DFT results

According to PBEsol on HSE06 geometries, a Ca–W defect pair (CaHf–WHf) in monoclinic HfO₂ (charge +1, spin 1/2, about C1 symmetry, nucleus: W with 7 O at 1.81 to 2.30 Å, part of the defect, 3.76 Å from the atom with the most spin) (remark: this charge is never the stable one) has a net spin on the atom (in its Voronoi cell) of -0.002 electrons.

According to HSE06 hybrid DFT, a Sc–Ti defect pair (ScHf–TiHf) in Hf1 O4 Zr1 in #7 (polar orthorhombic phase, Hf and Zr in alternate (001) planes, charge 0, spin 1/2, about C1 symmetry, nucleus: Sc with 7 O at 2.10 to 2.32 Å, part of the defect, 2.16 Å from the atom with the most spin) (remark: a lower, rearranged state exists) has a net spin on the atom (in its Voronoi cell) of -0.009 electrons, a net s spin on the atom (in its PAW sphere) of -0.001 electrons, a net p spin on the atom (in its PAW sphere) of -0.002 electrons and a net d spin on the atom (in its PAW sphere) of -0.009 electrons.

According to DD-PBE0 on HSE06 geometries, a Nb-on-Si substitution (NbSi) in zincblende SiGe (an ordered alloy, charge -1, spin 1, about Td symmetry, nucleus: Si with 4 Ge at 2.38 to 2.40 Å, 3.96 Å from the atom with the most spin, mean of 12 alike) has a net spin on the atom (in its Voronoi cell) of 0.016 electrons.

According to PBEsol on HSE06 geometries, an Au–Cr defect pair (Au_Si–Crᵢ) in c-Si (charge 0, spin 3/2, about C3v symmetry, nucleus: Au with 4 Si at 2.32 to 2.50 Å and 1 Cr at 2.61 Å, part of the defect, 2.61 Å from the atom with the most spin) (remark: may be spin-contaminated; sensitive to the k-mesh) has a net spin on the atom (in its Voronoi cell) of -0.088 electrons.

According to PBEsol on HSE06 geometries, a Cl–Ge defect pair (ClO–GeAl) in α-Al₂O₃ in #167 (charge -1, spin 1/2, about C1 symmetry, nucleus: Cl with 3 Al at 2.12 to 2.22 Å and 1 Ge at 2.65 Å, part of the defect, 2.65 Å from the atom with the most spin) has a net spin on the atom (in its Voronoi cell) of 0.062 electrons.

According to DD-PBE0 on HSE06 geometries, a Ge–Sc defect pair (GeZr–ScZr) in monoclinic ZrO₂ (charge 0, spin 1/2, about C1 symmetry, nucleus: Sc with 6 O at 2.05 to 2.28 Å, part of the defect, 2.85 Å from the atom with the most spin) (remark: a lower, rearranged state exists) has a net spin on the atom (in its Voronoi cell) of 0.003 electrons.

At the r2SCAN on HSE06 geometries level, a B–Ge defect pair (BC–GeSi) in 4H-SiC (4H polytype, charge 0, spin 1/2, on the hexagonal site of Si and the quasi-cubic site of C, about C1 symmetry, nucleus: C with 3 Si at 1.88 to 1.89 Å and 1 Ge at 1.99 Å, 3.16 Å from the atom with the most spin) shows a net spin on the atom (in its Voronoi cell) of 0.110 electrons.

At the PBEsol on HSE06 geometries level, a Zn–vacancy defect pair (ZnGa–VP) in zincblende GaP in #216 (charge +1, spin 1/2, about C3v symmetry, nucleus: P with 4 Ga at 2.32 to 2.39 Å, 2.32 Å from the atom with the most spin, mean of 3 alike) (remark: this charge is never the stable one) shows a net spin on the atom (in its Voronoi cell) of 0.024 electrons.

At the HSE06 hybrid DFT level, a Si–vacancy defect pair (SiLa–VO) in hexagonal La₂O₃ in #164 (charge 0, spin 1/2, on the O site with 4 La at a mean 2.39 Å, about Cs symmetry, nucleus: La with 7 O at 2.36 to 2.77 Å, 3.99 Å from the atom with the most spin, mean of 2 alike) (remark: this charge is never the stable one) shows a net spin on the atom (in its Voronoi cell) of 0.002 electrons and a net d spin on the atom (in its PAW sphere) of 0.001 electrons.

According to HSE06 hybrid DFT, Ti at an interstitial site (Tiᵢ) in diamond-cubic Ge in #227 (at the measured lattice, charge +2, spin 1, about C3v symmetry, nucleus: Ge with 4 Ge at 2.43 to 2.52 Å and 1 Ti at 2.61 Å, 2.61 Å from the atom with the most spin) has a net spin on the atom (in its Voronoi cell) of 0.052 electrons, a net s spin on the atom (in its PAW sphere) of -0.001 electrons, a net p spin on the atom (in its PAW sphere) of 0.013 electrons and a net d spin on the atom (in its PAW sphere) of 0.003 electrons.

At the r2SCAN on HSE06 geometries level, a P–Ti defect pair (PSi–TiSi) in beta-Si₃N₄ (charge -2, spin 1/2, about C1 symmetry, nucleus: Si with 4 N at 1.69 to 1.76 Å, 3.02 Å from the atom with the most spin) shows a net spin on the atom (in its Voronoi cell) of 0.025 electrons.

According to HSE06 hybrid DFT, a F–Fe defect pair (FO–FeGa) in β-Ga₂O₃ in #12 (charge 0, spin 2, on the O site with 3 Ga at a mean 1.91 Å and the Ga site with 6 O at a mean 2.00 Å, about C1 symmetry, nucleus: Fe with 5 O at 1.98 to 2.19 Å and 1 F at 2.26 Å, part of the defect and with the most spin) has a net spin on the atom (in its Voronoi cell) of 3.700 electrons, a net s spin on the atom (in its PAW sphere) of 0.019 electrons, a net p spin on the atom (in its PAW sphere) of 0.018 electrons and a net d spin on the atom (in its PAW sphere) of 3.633 electrons.

According to HSE06 hybrid DFT, a La–Y defect pair (LaZr–YZr) in tetragonal O4 Si1 Zr1 in #141 (charge 0, spin 1, about C1 symmetry, nucleus: Si with 4 O at 1.60 to 1.62 Å, 6.5 Å from the atom with the most spin) (remark: the defect's images may have set the spin's place) has a net spin on the atom (in its Voronoi cell) of -0.019 electrons, a net s spin on the atom (in its PAW sphere) of -0.004 electrons, a net p spin on the atom (in its PAW sphere) of -0.011 electrons and a net d spin on the atom (in its PAW sphere) of -0.005 electrons.

At the r2SCAN on HSE06 geometries level, an As–O defect pair (AsGa–OAs) in zincblende GaAs in #216 (charge 0, spin 1/2, about C3v symmetry, nucleus: Ga with 4 As at 2.45 to 2.46 Å, 11.96 Å from the atom with the most spin, mean of 3 alike) (remark: this charge is never the stable one; the cell is far too small for this state) shows a net spin on the atom (in its Voronoi cell) of 0.006 electrons.

According to r2SCAN on HSE06 geometries, a Hg-on-Ge substitution (HgGe) in rutile GeO₂ in #136 (charge -1, spin 1/2, about D2h symmetry, nucleus: Ge with 6 O at 1.86 to 1.91 Å, 5.77 Å from the atom with the most spin, mean of 2 alike) has a net spin on the atom (in its Voronoi cell) of 0.000 electrons.

According to DD-PBE0 on HSE06 geometries, a Zr–Zr defect pair (ZrAl–ZrAl) in wurtzite AlN in #186 (charge -1, spin 1/2, about Cs symmetry, nucleus: Zr with 5 N at 2.10 to 2.79 Å, part of the defect, 2.79 Å from the atom with the most spin) has a net spin on the atom (in its Voronoi cell) of 0.181 electrons.